monoclinic ZrO2, Au_Zr, charge 0, spin 1/2, about C1 symmetry, nucleus: Zr with 7 O at 2.08 to 2.18 Å, 2.08 Å from the atom with the most spin | DFT-HSE06 (remark: this charge is never the stable one; the isotropic part lacks core polarization) | axial ⁹¹Zr hyperfine coupling b (A∥ = a + 2b) -0.48 MHz
HfZrO4 (Pc), V_Hf–W_Hf pair, polar orthorhombic phase, Hf and Zr in alternate (001) planes, charge -1, spin 1/2, about C1 symmetry, nucleus: Zr with 7 O at 2.01 to 2.28 Å, 2.15 Å from the atom with the most spin | DD-PBE0 on HSE06 geometries (remark: this charge is never the stable one; the isotropic part lacks core polarization) | axial ⁹¹Zr hyperfine coupling b (A∥ = a + 2b) -1.10 MHz